Calculated properties

Task: estimate the PBEsol result for a Ru_Fe center (next to 8 Fe and 4 Ge) in ordered Fe3Ge0.5Si0.5 [#123] (1 of 24 replaced).
Answer: average DOS within approximately ±0.4 eV of the Fermi level 0.933 states/eV per atom, spin polarisation in the vicinity of the Fermi level -48.97 %, total spin moment per cell 48.66 Bohr magnetons and maximum atom-resolved spin moment 2.183 Bohr magnetons

Task: estimate the v2-sregTM result for a Ru_Cu× center in Ru2PtCuAl2 [#65] (24-atom simulation cell).
Answer: average DOS within approximately ±0.4 eV of the Fermi level 0.727 states/eV per atom

Task: estimate the PBEsol result for Fe5Al8 [#217].
Answer: average DOS within approximately ±0.4 eV of the Fermi level 0.545 states/eV per atom, spin polarisation in the vicinity of the Fermi level -50.51 % and maximum atom-resolved spin moment 1.797 Bohr magnetons

Task: estimate the PBEsol result for an In_Au center (site 2 of 2) in Sr5Au2Ag [#69] (1 of 8 replaced).
Answer: average DOS within approximately ±0.4 eV of the Fermi level 0.721 states/eV per atom